Simulation summary

* reaction Mo(CH2CHCH2)Cp(CO)2* → Mo(CH2CHCH)Cp(CO)2* + H* on Mo(110) precovered with 9.1 CO per nm², 1.75 nm² cell: harmonic transition-state theory on RPBE//rev-vdW-DF2 (remark: any barrier to entering the layer is left out; may be too fast, as any rise to the separated fragments isn't counted) log10 of the reactive uptake coefficient at 300 °C, excluding site blocking by the layer -22.7
* the reaction Ru(cymene)(chd)* → Ru(cyclo[C(CH(CH2)(CH3))CHCHC(CH3)CHCH])(chd)* + H* on Ru(10-15) precovered with 11.8 H per nm², 1.69 nm² cell, chd: 1,3-cyclohexadiene, cymene: p-cymene: harmonic transition-state theory on rev-vdW-DF2 (remark: this method missed its lab check on clean surfaces' barriers; the barrier may be far too high, as the path may not begin at the reactant's lowest pose; may be too fast, as any rise to the separated fragments isn't counted) log10 of the reactive uptake coefficient at 300 °C, excluding site blocking by the layer 0.0
* cleavage of HI* to H* + I* on Rh(111) with a preadsorbed Cl adlayer of areal density 7.0 nm⁻², 1.01 nm² cell: harmonic transition-state theory on r2SCAN+rVV10//rev-vdW-DF2 (remark: the same calculation in rev-vdW-DF2 missed its lab check on clean surfaces' barriers; any barrier to entering the layer is left out; the slab's lower magnetic state isn't used) log10 of the reactive uptake coefficient at 300 °C, excluding site blocking by the layer -0.3
* HCOOH* dissociation to HCOO* and H* on the Ir(111) surface with 1.2 preadsorbed EtCp ligands per nm², 1.61 nm² cell: harmonic transition-state theory on RPBE//rev-vdW-DF2 (remark: any barrier to entering the layer is left out) log10 of the reactive uptake coefficient at 300 °C, excluding site blocking by the layer -6.1
* reaction AlH3(N(CH3)3)* → AlH2(N(CH3)3)* + H* on Al-terminated Al3Ta(110) precovered with 7.2 CH3 per nm², 1.4 nm² cell: harmonic transition-state theory on r2SCAN+rVV10//rev-vdW-DF2 (remark: the same calculation in rev-vdW-DF2 missed its lab check on clean surfaces' barriers; the layer has a lower arrangement that the search missed; any barrier to entering the layer is left out; only an estimate, as no saddle converged; may be too fast, as any rise to the separated fragments isn't counted) log10 of the reactive uptake coefficient at 300 °C, excluding site blocking by the layer 0.0
* SiH$_3$CH$_3$(ads) → SiH$_2$CH$_3$(ads) + H(ads) on WSi$_2$(112) (tetragonal, Si termination, W precoverage 18.5 nm⁻²), 1.24 nm² cell: harmonic transition-state theory on rev-vdW-DF2 (remark: this method missed its lab check on clean surfaces' barriers; the barrier may be far too high, as the path may not begin at the reactant's lowest pose; the layer is metastable; the barrier may be far too high, as the top wasn't joined to the reactant; no saddle, as the path falls straight to the products) log10 of the probability of reaction per surface impingement from the gas at 300 °C 0.0
* the reaction Ni(iPr-dad)2* → Ni(CH3CH(CH3)NCHCHNC(CH3)CH3)(iPr-dad)* + H* on Al/Ni-terminated NiAl(110) precovered with 7.3 CH3 per nm², 1.64 nm² cell, iPr-dad: 1,4-diisopropyl-1,4-diazabutadiene: harmonic transition-state theory on RPBE//rev-vdW-DF2 (remark: the barrier may be too high, as the path starts above the reactants' lowest state; may be too fast, as any rise to the separated fragments isn't counted) log10 of the reactive uptake coefficient at 300 °C, excluding site blocking by the layer -32.1
* decomposition of Al(CH$_3$)$_2$Cl* to Al(CH$_3$)$_2$* + Cl* over Al/Co-terminated CoAl(110) in the presence of coadsorbed CH$_3$ (6.6 nm⁻²), 0.91 nm² cell: harmonic transition-state theory on RPBE//rev-vdW-DF2 (remark: the barrier may be too high, as the path starts above the reactants' lowest state; the saddle has no imaginary mode on a rigid slab; the layer rearranges into a higher form than its reference, and a lower one may exist; any barrier to entering the layer is left out) log10 of the reactive uptake coefficient at 300 °C, excluding site blocking by the layer -24.7